First-principles data

formula & space group & functional & volume per atom [A^3/atom] \\
\hline
CaRuPtSi$_2$ & I$\bar{4}$m2 & SevenNet-l3i5 (machine-learned potential) & 17 \\